Computed values

DFT (PBEsol) gives SrMg4S5 (C2/m) a lowest zone-center optical phonon frequency (negative if imaginary) of 99.07 cm-1, an average ε∞ of 5.554 and a n_avg (long-wavelength limit, mean over directions) of 2.357. N12 predicts that NaNbF6 (Fm-3m) has a lowest zone-center optical phonon frequency (negative if imaginary) of 28.96 cm-1. HSE06 hybrid DFT predicts that Cu2TiF6 (P-31m) has a lowest zone-center optical phonon frequency (negative if imaginary) of 43.39 cm-1. r2SCAN meta-GGA gives Ba2Au (P-3m1) (+4.5% shear strain between [11-20] and [0001]) a lowest zone-center optical phonon frequency (negative if imaginary) of 56.56 cm-1. HSE06 hybrid DFT predicts that WRu3 (Cmmm) (on the lattice of WMo3) has a lowest zone-center optical phonon frequency (negative if imaginary) of -228.4 cm-1. r2SCAN meta-GGA gives Sc2In2YN5 (R3m) a lowest zone-center optical phonon frequency (negative if imaginary) of 80.55 cm-1. DFT-LDA gives Ba2AuP (Fm-3m) a lowest zone-center optical phonon frequency (negative if imaginary) of 67.58 cm-1. MACE-MPA-0+D3(BJ) (machine-learned potential) gives N (C2221) a lowest zone-center optical phonon frequency (negative if imaginary) of 39.57 cm-1. DFT (PBEsol) gives Hf4RhZn (P4/mmm) (+1% biaxial strain in the (001) plane) a lowest zone-center optical phonon frequency (negative if imaginary) of 61.71 cm-1. HSE06 hybrid DFT gives Pt9Al2Sn (P-3m1) a lowest zone-center optical phonon frequency (negative if imaginary) of 43.98 cm-1. HSE06 hybrid DFT predicts that Cd2Zn4S3Se3 (P3m1) (+1% biaxial strain in the (10-10) plane, other dimensions held) has a lowest zone-center optical phonon frequency (negative if imaginary) of 29.57 cm-1. r2SCAN meta-GGA gives Lu4P3Sb (Cmmm) a lowest zone-center optical phonon frequency (negative if imaginary) of 72.80 cm-1. HSE06 hybrid DFT predicts that Ni3Zn3Ge (R-3m) has a lowest zone-center optical phonon frequency (negative if imaginary) of 76.60 cm-1. PET-OMAD-S (machine-learned potential) predicts that Zr3NiO (Cmcm) has a lowest zone-center optical phonon frequency (negative if imaginary) of 87.15 cm-1. r2SCAN meta-GGA gives TiCu2Al (Fm-3m) (+2% biaxial strain in the (110) plane, other dimensions held) a lowest zone-center optical phonon frequency (negative if imaginary) of 124.7 cm-1. HSE06 hybrid DFT gives Ca3Mg2Cu2As4 (P-3m1) (on the lattice of Sr3Mg2Cu2As4) a lowest zone-center optical phonon frequency (negative if imaginary) of 49.50 cm-1. DFT (PBEsol) predicts that Ag2CdPbSe2Te2 (Fmm2) has a lowest zone-center optical phonon frequency (negative if imaginary) of 29.24 cm-1. PET-MAD-S 1.6+D3(BJ) (machine-learned potential) predicts that Ca3SeC3 (P-6m2) has a lowest zone-center optical phonon frequency (negative if imaginary) of 109.0 cm-1. r2SCAN meta-GGA gives Cu3Ir4Sn2 (P-3m1) (on the lattice of Cu3Ir4Ge2) a lowest zone-center optical phonon frequency (negative if imaginary) of 75.89 cm-1. DFT (PBEsol) predicts that Ti2RhPtGa2 (P-6m2) (+2.4% biaxial strain in the (0001) plane, other dimensions held) has a lowest zone-center optical phonon frequency (negative if imaginary) of 49.31 cm-1. HSE06 hybrid DFT gives Ta2Si (P-3m1) a lowest zone-center optical phonon frequency (negative if imaginary) of 116.2 cm-1. DFT (PBEsol) predicts that ordered Cd0.6Zn0.4S (R3m) has a lowest zone-center optical phonon frequency (negative if imaginary) of 31.17 cm-1. r2SCAN meta-GGA predicts that CsZnAs (C2/m) (at 2 GPa) has a lowest zone-center optical phonon frequency (negative if imaginary) of 41.51 cm-1, an average ε∞ of 6.629 and a n_avg (long-wavelength limit, mean over directions) of 2.575. DFT (PBEsol) predicts that NaCuInGaTe4 (I-4) has a lowest zone-center optical phonon frequency (negative if imaginary) of 29.70 cm-1. optB88-vdW predicts that Ba2TaO4 (I4/mmm) (at 2 GPa) has a lowest zone-center optical phonon frequency (negative if imaginary) of 98.80 cm-1. MACE-MPA-0 (machine-learned potential) gives KCl2 (I4/mmm) (on the lattice of RbCl2) a lowest zone-center optical phonon frequency (negative if imaginary) of 30.16 cm-1. DFT (PBEsol) predicts that TiCu3S4 (I-42m) has a lowest zone-center optical phonon frequency (negative if imaginary) of 65.27 cm-1. rVV10 predicts that V3Se2 (I4/mmm) has a lowest zone-center optical phonon frequency (negative if imaginary) of 63.54 cm-1. DFT (PBEsol) gives half-Heusler VRuSb (F-43m) a lowest zone-center optical phonon frequency (negative if imaginary) of 194.4 cm-1, an average κL at room temperature of 15.33 W/(m·K) and an isotropic average of the lattice thermal conductivity tensor at room temperature in the absence of isotopic disorder of 15.70 W/(m·K). DFT (PBEsol) gives Na2SnZrS4 (P2/m) a lowest zone-center optical phonon frequency (negative if imaginary) of 69.99 cm-1. DFT (PBEsol) gives CsNaTe (P-6m2) a lowest zone-center optical phonon frequency (negative if imaginary) of 47.13 cm-1, an average κL at room temperature of 0.609 W/(m·K), a basal-plane (⊥ c) lattice thermal conductivity at room temperature of 0.636 W/(m·K), a lattice thermal conductivity in the c direction at room temperature of 0.554 W/(m·K), an isotropic average of the lattice thermal conductivity tensor at room temperature in the absence of isotopic disorder of 0.610 W/(m·K) and an average ε∞ of 4.383. SevenNet-l3i5 (machine-learned potential) predicts that SrGa2S2Se2 (Cccm) has a lowest zone-center optical phonon frequency (negative if imaginary) of 47.29 cm-1.